Calculated properties

Zr₂MnRh (#65)
functional: RPA@r²SCAN
energy relative to the P4/mmm ordering with 33% unlike pairs: 27.17 meV/atom